Calculated properties

With HSE06, we obtain for Cs2K4IBr5 (Cmmm) an arithmetic mean of the Voigt and Reuss shear moduli of 6.03 GPa, a Hill-averaged Young's modulus of 15.44 GPa, a mixing energy relative to CsK2Br3 and CsK2I3 in the I4/mmm structure of 17.36 meV/atom, a Poisson's ratio (Voigt–Reuss–Hill average) of 0.280, an aggregate compressional wave velocity VP of 2.575 km/s and a transverse acoustic velocity vT in polycrystalline form of 1.424 km/s.
Calculations on Co2Ag2Cu (C2/m) with PET-OMat-S (machine-learned potential) yield an arithmetic mean of the Voigt and Reuss shear moduli of 34.57 GPa, a Hill-averaged Young's modulus of 94.40 GPa, a Poisson's ratio (Voigt–Reuss–Hill average) of 0.365, an aggregate compressional wave velocity VP of 4.157 km/s, a transverse acoustic velocity vT in polycrystalline form of 1.914 km/s and a Debye temperature (elastic) of 266.5 K.
Calculations on Ti4C3As (P63/mmc) with PET-OMat-S (machine-learned potential) yield an arithmetic mean of the Voigt and Reuss shear moduli of 122.3 GPa, a Hill-averaged Young's modulus of 304.2 GPa, an elastic constant C11 of 345.3 GPa, an elastic constant C12 of 124.4 GPa, an elastic constant C13 of 123.5 GPa and an elastic constant C33 of 348.1 GPa.
Calculations on AgCu2Sn4 (R-3m) with PBEsol yield an arithmetic mean of the Voigt and Reuss shear moduli of 25.32 GPa, a Hill-averaged Young's modulus of 68.63 GPa, an elastic constant C11 of 109.3 GPa, an elastic constant C12 of 68.95 GPa, an elastic constant C13 of 57.89 GPa and an elastic constant C33 of 123.2 GPa.
Calculations on Ag9Cu (C2/m) with EAM (force field) yield an arithmetic mean of the Voigt and Reuss shear moduli of 30.85 GPa, a Hill-averaged Young's modulus of 84.57 GPa, a Poisson's ratio (Voigt–Reuss–Hill average) of 0.370, an aggregate compressional wave velocity VP of 3.805 km/s, a transverse acoustic velocity vT in polycrystalline form of 1.726 km/s and a Debye temperature (elastic) of 227.2 K.
Calculations on Sc2MoSi2 (P4/mbm) with SevenNet-0 (machine-learned potential) yield an arithmetic mean of the Voigt and Reuss shear moduli of 46.27 GPa, a Hill-averaged Young's modulus of 124.2 GPa, an elastic constant C11 of 200.0 GPa, an elastic constant C12 of 118.5 GPa, an elastic constant C13 of 103.1 GPa and an elastic constant C33 of 149.8 GPa.
Calculations on Al4NPAs2 (I-42m) with PET-MAD-S 1.6 (machine-learned potential) yield an arithmetic mean of the Voigt and Reuss shear moduli of 55.73 GPa, a Hill-averaged Young's modulus of 140.1 GPa, an elastic constant C11 of 146.1 GPa, an elastic constant C12 of 68.90 GPa, an elastic constant C13 of 71.85 GPa and an elastic constant C33 of 145.6 GPa.
Calculations on YSc2Pd4Zn (R-3m) with PET-OMAD-S (machine-learned potential) yield an arithmetic mean of the Voigt and Reuss shear moduli of 25.15 GPa, a Hill-averaged Young's modulus of 69.40 GPa, an elastic constant C11 of 164.4 GPa, an elastic constant C12 of 85.53 GPa, an elastic constant C13 of 75.89 GPa and an elastic constant C33 of 100.3 GPa.
Calculations on GaAlNP (Pmc2_1) with PBEsol yield an arithmetic mean of the Voigt and Reuss shear moduli of 65.70 GPa, a Hill-averaged Young's modulus of 167.2 GPa, a Poisson's ratio (Voigt–Reuss–Hill average) of 0.272, a HV (empirical estimate) of 9.920 GPa, an aggregate compressional wave velocity VP of 7.330 km/s and a transverse acoustic velocity vT in polycrystalline form of 4.100 km/s.
Calculations on Sc6WSb2 (P-62m) with MACE-MPA-0 (machine-learned potential) yield an arithmetic mean of the Voigt and Reuss shear moduli of 32.49 GPa, a Hill-averaged Young's modulus of 82.48 GPa, an elastic constant C11 of 97.89 GPa, an elastic constant C12 of 37.19 GPa, an elastic constant C13 of 46.48 GPa and an elastic constant C33 of 80.86 GPa.
With MACE-MPA-0 (machine-learned potential), we obtain for WTi2IrO8 (Cmm2) an arithmetic mean of the Voigt and Reuss shear moduli of 70.30 GPa, a Hill-averaged Young's modulus of 189.2 GPa and a Poisson's ratio (Voigt–Reuss–Hill average) of 0.345.
With PBEsol, we obtain for Ga3Al4N7 (R-3m) an arithmetic mean of the Voigt and Reuss shear moduli of 185.3 GPa, a Hill-averaged Young's modulus of 446.0 GPa, an elastic constant C11 of 554.8 GPa and an elastic constant C12 of 122.0 GPa.